First-principles data

MoPt2Si3 (No. 26), +2% equibiaxial strain in (001) | GGA-PBEsol | maximum first-shell bond length around molybdenum: 2.964 angstrom | strain perpendicular to the (001) plane: -1.218 %
MoWO6 (Amm2), -0.8% biaxial strain in the (001) plane | GGA-PBEsol | maximum first-shell bond length around molybdenum: 1.875 angstrom | strain perpendicular to the (001) plane: 0.822 %
ordered TaMoS2.5Se1.5 (No. 6), -0.5% equibiaxial strain in (001) | PBE+D3(BJ) | maximum first-shell bond length around molybdenum: 2.550 angstrom
Mo2S3 (No. 11), +1.2% equibiaxial strain in (100) | GGA-PBE | maximum first-shell bond length around molybdenum: 2.838 angstrom | strain perpendicular to the (100) plane: -0.768 %
TiMoCSn (No. 25), pressurized to 1.5 GPa | GGA-PBEsol | maximum first-shell bond length around molybdenum: 1.963 angstrom | volumetric strain: -1.593 %
Ta2NbMoC4 (No. 12), +1.5% equibiaxial strain in (100) | GGA-PBEsol | maximum first-shell bond length around molybdenum: 2.237 angstrom | strain perpendicular to the (100) plane: -1.163 %
TaMo (No. 65), +2.25% equibiaxial strain in (100) | GGA-PBE | maximum first-shell bond length around molybdenum: 2.863 angstrom | strain perpendicular to the (100) plane: -1.863 %
WMo3S8 (Pmm2), +2% biaxial strain in the (010) plane | r²SCAN+rVV10 | maximum first-shell bond length around molybdenum: 2.429 angstrom | strain perpendicular to the (010) plane: -0.808 %